Calculated properties

At the MACE-MPA-0 (machine-learned potential) level, Cu3O (space group P6322) (remark: without LO-TO splitting) shows a highest-frequency Γ mode without LO–TO splitting of 340 cm^-1. At the DFT-r2SCAN level, Sn2Se (space group P63/mmc) (remark: without LO-TO splitting) shows a highest-frequency Γ mode without LO–TO splitting of 139 cm^-1. According to MACE-MPA-0 (machine-learned potential), In2Ga2S5Se (space group C2) (uniaxial strain ∥ [100]: -4.5%) (remark: without LO-TO splitting) has a highest-frequency Γ mode without LO–TO splitting of 330 cm^-1. At the DFT-r2SCAN level, TaRh2 (space group Cmcm) ((010) biaxial strain, ε∥ = -3.6%, ε⊥ = 0) (remark: without LO-TO splitting) shows a highest-frequency Γ mode without LO–TO splitting of 266 cm^-1. According to MACE-MPA-0 (machine-learned potential), NaBiHf2O6 (space group Imm2) (uniaxial strain ∥ [001]: +2%) (remark: without LO-TO splitting) has a highest-frequency Γ mode without LO–TO splitting of 753 cm^-1. According to DFT-r2SCAN, CaYIrRh3 (space group R3m) (remark: without LO-TO splitting) has a highest-frequency Γ mode without LO–TO splitting of 255 cm^-1. According to PET-OMAD-S+D3(BJ) (machine-learned potential), KNaZn2As2 (space group P-3m1) (remark: without LO-TO splitting) has a highest-frequency Γ mode without LO–TO splitting of 261 cm^-1. At the DFT-PBEsol level, Y5SbP4 (space group Immm) (+4.5% shear strain between [010] and [001]) (remark: without LO-TO splitting) shows a highest-frequency Γ mode without LO–TO splitting of 301 cm^-1. At the DFT-r2SCAN level, Cs2Ga2As2O (space group C2/m) (remark: without LO-TO splitting) shows a highest-frequency Γ mode without LO–TO splitting of 639 cm^-1. According to DFT (LDA), Sc2SiGeTe6 (space group R3) (remark: without LO-TO splitting) has a highest-frequency Γ mode without LO–TO splitting of 413 cm^-1. According to DFT-PBEsol, TeSe3O12 (space group P2) (remark: without LO-TO splitting) has a highest-frequency Γ mode without LO–TO splitting of 733 cm^-1. At the DFT-PBEsol level, Pt4Ag (space group I4/m) (remark: without LO-TO splitting) shows a highest-frequency Γ mode without LO–TO splitting of 195 cm^-1.